Formula, Space group, System, Method, Result
ordered In₀.₅Ga₀.₅Bi, C2/m, -, HSE06, DOS near EF (about ±0.2 eV) 0.278 states/eV per atom
Ta3Ru, P4/mmm, -1.5% biaxial strain in the (001) plane, r2SCAN, volume 17 Å³ per atom
monteponite (cadmium oxide), -, +2% biaxial strain in the (001) plane, rev-vdW-DF2, DOS near EF (about ±0.2 eV) 0.199 states/eV per atom; average Fermi velocity 2.223 10⁵ m/s; E(ε) − E(0) 5.850 meV per atom; average in-plane stress (σxx + σyy)/2 (tensile > 0) 3.477 GPa
Mg2HfGeO6, R3, "+3.6% uniaxial strain along [0001], other dimensions held", PBEsol, hole effective mass mh* harmonically averaged over directions 1.532 m₀; E(ε) − E(0) 9.198 meV per atom; uniaxial stress σ (positive in tension) 8.126 GPa
In₃Ga₂BP₆, P3m1, -, GFN1-xTB (tight binding), volume 23 Å³ per atom
Rb₂LaLuTe₄, P2/m, -, PBEsol, calculated Eg (direct) 1.306 eV
SrTe₃, P4̄2₁m, -, B1WC, volume 32 Å³ per atom
In₃VO₄, Imm2, -, PBEsol, calculated Eg (direct) 1.165 eV
Li₁₀SiP₂Se₁₂, P4₂mc, -1% uniaxial strain along [100], HSE06, volume 22 Å³ per atom
Hg5SSeTe3, R3m, -, SOGGA, volume 31 Å³ per atom
ordered Ga₀.₁₂₅Sc₀.₈₇₅N, R3̄m, -, r2SCAN, volume 11 Å³ per atom
NdCo₂Cd, Pmma, -, PBEsol+DMFT, long-time d-shell moment in the paramagnet (maximum over sites) 0.746 μ_B; largest instantaneous d-electron local moment 1.569 μ_B; QP mass enhancement 2.145